First-principles data

the reaction Ti(CH3)Cl2* → TiCl2* + CH3* on Si-terminated C54-TiSi2(111) by rev-vdW-DF2 → transition-state Ti–C bond length for the bond being broken 3.11 Å, ν_imag of the transition state (magnitude, slab frozen) 59 1/cm, net charge on the adsorbate at the saddle point (Bader partitioning) -0.37 e, E_ZPE(TS) − E_ZPE(IS) 0.00 eV
interstitially incorporated N₂ molecule in amorphous indium-zinc oxide (In:Zn molar ratio of 1:1), ε_F at the CBM, chemical potential taken from N₂ gas by HSE06 (relaxed in HSE06) (remark: a learned potential made the glass; not checked against measurements; without dispersion) → σ(E_f) across void-adjacent sites for q = 0 0.55 eV
SiCl₂I₂ on Ni/Si-terminated NiSi(111) by detailed balance with unit sticking on optB88-vdW//rev-vdW-DF2 (remark: the same calculation in rev-vdW-DF2 missed its lab check on binding energies) → log10 k_des (s⁻¹) at 200 °C 9.6, log10 k_des (s⁻¹) at 300 °C 10.9, log10 k_des (s⁻¹) at 400 °C 11.7
AlMe3 adsorbed on amorphous SiO2 with 4.1 Si-CH3 per nm², molecular adsorption, coverage 0.69 nm⁻² by r2SCAN+rVV10 (remark: not checked against measurements; one small patch, and a learned potential made the glass; counts from the monomer, though the vapour can be largely dimers; at best metastable, as a reacted form is lower in r2SCAN+rVV10) → E_ads (negative for stable adsorption) -0.81 eV
the gas-phase ion-pair formation e⁻ + PH2(tBu) → PH(tBu)⁺ (rearranged) + H⁻ + e⁻ by PBE0-D3(BJ)//ωB97X-D3(BJ) (remark: not checked against measurements) → 0 K thermochemical threshold energy 9.39 eV
dissociation of gaseous SeS into Se and S atoms by r2SCAN-D4//ωB97X-D3(BJ) (remark: not checked against measurements) → bond dissociation energy (BDE) at 0 K 4.14 eV
amorphous In-Ga-Zn oxide (In:Ga:Zn = 3:1:2), O atom (bonded to 1 In and 3 Zn; 3.86 Å from the defect) at interstitial H (charge +1; as a hydroxyl; nearest metals Zn at 2.4 Å, In at 2.5 Å, In at 2.7 Å, Ga at 3.0 Å and In at 3.0 Å) by r2SCAN meta-GGA (remark: such values missed their lab check; a learned potential made the glass; the sign means little, as η is near 1) → NQCC C_Q for ¹⁷O 2.56 MHz, quadrupolar asymmetry parameter η_Q 0.97
the gas-phase reaction SiMe3(OMe) + H2O → SiMe2(OH)(OMe) + CH4 by PBE0-D3(BJ) → reaction enthalpy ΔH_r at T = 298 K -106.3 kJ/mol, ΔS of reaction at T = 298 K and p = 1 bar -7 J/(mol K)
Ga-Zn-O in the amorphous phase (Ga:Zn at. ratio 1:2), Zn atom (bonded to 4 O; 1.61 Å from the defect) at an O vacancy (charge +2; the missing O was bonded to 2 Ga and 2 Zn; nearest metals Zn at 1.6 Å, Zn at 2.1 Å, Ga at 2.4 Å, Ga at 2.9 Å and Zn at 3.1 Å) by LAK on r2SCAN geometries (remark: such values missed their lab check; a learned potential made the glass; includes a lasting rearrangement of the glass) → C_Q(⁶⁷Zn) -14.6 MHz
gas-phase dissociative ionization e⁻ + BCl3(PMe3) → BCl2(PMe3)⁺ + Cl + 2 e⁻ by B2GP-PLYP-D3(BJ)//ωB97X-D3(BJ) (remark: not checked against measurements) → 0 K thermochemical threshold energy 9.93 eV
a-Ta₂O₅ with a surface OH coverage of 4.7 per nm², reaction C3H9Si* + H2O → C3H10OSi + H* at a full inhibitor layer of (dimethylamino)trimethylsilane (bound by SiMe3(NMe2) + H* → SiC3H9* + C2H7N; 3.9 per nm²), cell footprint 1.27 nm², gas pressure set to 10 Pa by transition-state theory on optB88-vdW//r2SCAN+rVV10 (remark: r2SCAN+rVV10 missed its lab check on layers' densities and losses; a higher saddle may lie on the way; one patch of a glass that a learned potential made; the loss may only thin the layer; the slab has a lower form; with estimated vibrations) → log10 of the net turnover frequency in s⁻¹ at 150 °C, neglecting competing reactions -11.3, log10 of the net turnover frequency in s⁻¹ at 250 °C, neglecting competing reactions -8.9, log10 of the net turnover frequency in s⁻¹ at 350 °C, neglecting competing reactions -7.2, log10 of the net turnover frequency in s⁻¹ at 450 °C, neglecting competing reactions -6.0
gaseous bis(cyclopentadienyl)dimethylhafnium (HfCp2Me2), Hf atom (bonded to 12 C), isolated, in vacuum by RPBE ΔSCF on r2SCAN+rVV10 geometries (remark: its lab check passed, but lacked some of these elements; less sure for a transition metal in a compound) → Hf 4f7/2 binding energy shift relative to Hf bonded to 4 Cl in gas-phase HfCl₄ -3.13 eV
a-InGaZnO (In:Ga:Zn = 1:1:2) with one O atom replaced by F, O site originally coordinated by two Ga (1.84, 1.88 Å) and one Zn (1.97 Å), Fermi level at the CBM, referenced to ½F₂ and ½O₂ by DD-PBE0 (remark: a learned potential made the glass; not checked against measurements; one site in one model; includes a lasting rearrangement of the glass) → E_form, charge state +1 -0.25 eV
amorphous mixed oxide of indium, gallium and zinc in the atomic proportions 2:1:2, In atom (bonded to 4 O; to 5 O without the defect; 3.72 Å from the defect) at interstitial H (charge -1; as H on metal; nearest metals Ga at 1.7 Å, Ga at 1.8 Å, In at 2.7 Å, Zn at 3.0 Å and Ga at 3.3 Å) by r2SCAN meta-GGA (remark: not checked against measurements; a learned potential made the glass; usually not the lowest form at this charge; without the cell's charged background, about 0.2 eV higher per unit of positive charge; with the core hole its sign may differ) → initial-state In 1s core-level binding energy shift relative to the In average in the defect-free film 0.04 eV, initial-state chemical shift of the In 1s XPS binding energy from the same atom's defect-free value -0.23 eV
adsorbate-free Si(001)-(2×1), reaction GeH4(g) → GeH3* + H* (dissociative adsorption) at facing atoms of two dimer rows (bare Si and bare Si), 2.36 nm² simulation cell by HSE06-D3(BJ)//r2SCAN+rVV10 (remark: r2SCAN+rVV10 missed its lab check on barriers; a state with two lone dangling bonds may have a lower, spin-polarized form) → surface reaction barrier from the adsorbed reactant, E_act 0.01 eV, E_TS − E(separated reactants) -0.60 eV, barrier for the reverse reaction 1.56 eV, overall energy barrier (largest rise from any state to a later one) 0.01 eV
HF-assisted reaction of H2O with Si(SiH₃)₃-H (Si cluster model) that breaks the Si–H bond in aqueous solution, 3 additional explicit water molecules, 1 M etchant, associative mechanism by ωB97M-V/SMD//B3LYP-D4 (remark: this method missed its lab check) → Gibbs free energy of the reactant complex relative to the separated reactants at 25 °C 30.7 kJ/mol, relative Gibbs free energy of TS1 (Si-O bond forming and 2 H transfers, 25 °C, separated reactants set to zero) 140.7 kJ/mol, ΔG of the adduct intermediate with respect to the separate reactants at 25 °C 132.4 kJ/mol, G(product complex) − G(separated reactants) at 25 °C -9.6 kJ/mol
a-Al₂O₃ with a surface OH coverage of 7.2 per nm², reaction Mo(CO)6 → Mo(CO)5* + CO at a full inhibitor layer of pyridine (bound by pyridine → pyridine*; 0.9 per nm²), cell footprint 1.11 nm², gas pressure set to 10 Pa by transition-state theory on rev-vdW-DF2//r2SCAN+rVV10 (remark: not checked against measurements; one patch of a glass that a learned potential made; the slab has a lower form; with estimated vibrations) → Arrhenius activation energy of the reaction from the adsorbed state at 250 °C 1.06 eV, log10(k/s⁻¹) from the adsorbed state at 250 °C 2.0, log10 of the back-reaction rate constant in s⁻¹ at 250 °C 7.3, log10 of the reaction probability per surface collision at 250 °C -8.7
gaseous Hf(NMe2)3(OEt), name: tris(dimethylamido)(ethoxo)hafnium by ωB97X-D3(BJ) → charge on the Hf atom from Hirshfeld population analysis (HPA) 0.73 e, net charge on each dimethylamido ligand from Hirshfeld population analysis -0.16 e, Hirshfeld group charge q(OEt) -0.23 e
CaSi₂ (R3̄m), exactly stoichiometric by PBEsol + transition-state theory with r2SCAN vibrations (remark: the same calculation in r2SCAN missed its lab check on diffusion in compounds; a lower path may exist) → E_a of Si net-transport diffusivity (not tracer) at 300 °C, ⊥ c 1.13 eV, log10 of the mass-transport (not tracer) diffusion coefficient of Si in cm²/s at 100 °C in the basal plane -16.7, log10 of the mass-transport (not tracer) diffusion coefficient of Si in cm²/s at 300 °C in the basal plane -11.4, log10 of the mass-transport (not tracer) diffusion coefficient of Si in cm²/s at 400 °C in the basal plane -9.9
superlattice of alternating (001) layers of perovskite SrTiO₃ and BaTiO₃, 1 and 3 cation planes in turn, stress-free, space group Cm, pseudocubic axes a ≤ b by DFT-LDA (remark: not checked against measurements; omits the quantum motion that keeps real SrTiO3 non-polar) → avg. Ti polar shift ∥ a 0.065 Å, average polar displacement of Ti along b 0.065 Å, average polar displacement of Ti along c 0.064 Å
gas-phase dissociative electron attachment e⁻ + BiPh3 → BiPh2⁻ + Ph by B2GP-PLYP-D3(BJ)//ωB97X-D3(BJ) (remark: not checked against measurements) → 0 K thermochemical threshold energy 1.33 eV
the reaction Al(N(CH3)2)(acac)* → Al(N(CH3)2)* + acac* on Al/Ni-terminated NiAl(110), acac: acetylacetonate by r2SCAN+rVV10//rev-vdW-DF2 (remark: the same calculation in rev-vdW-DF2 missed its lab check) → forward activation barrier from the adsorbed reactant 2.04 eV
Ga-Zn-O in the amorphous phase (Ga:Zn at. ratio 5:1), Ga atom (neighbours O at 1.79, 1.82, 1.89 and 1.90 Å; nearest metal Ga at 2.89 Å; 4.61 Å from the defect) at an O vacancy holding two H (charge +1; as H2; the missing O was bonded to 3 Ga; nearest metals Ga at 1.7 Å, Ga at 2.6 Å, Ga at 2.8 Å, Ga at 2.9 Å and Ga at 3.4 Å) by r2SCAN meta-GGA (remark: a learned potential made the glass; this form is never the stable one in HSE06) → local s spin magnetization inside the PAW sphere 0.001 electrons, p-electron spin moment of the atom within its PAW sphere 0.001 electrons, n_d↑ − n_d↓ in the atom's PAW sphere 0.000 electrons
shorted ZrO₂-based FeCAP (Pca21 phase, (111) orientation) with NiSi₂(111) electrodes terminated by silicon, ferroelectric: 6 cation layers, single domain, electrodes: fluorite-type NiSi₂ strained to the ferroelectric, interfaces: abrupt, polarization reference: cubic fluorite by PBEsol with a finer k-mesh on r2SCAN+rVV10 geometries (remark: the same calculation in HSE06 missed its lab check; the electrode is strained by up to 5.6%) → electron SBH at the interface on the tail side of the polarization vector 0.66 eV, Schottky barrier for electrons Φ_Bn (P toward the contact) 0.98 eV, hole Schottky barrier height with polarization pointing away from the interface 3.18 eV, Φ_p (P pointing toward the interface) 2.86 eV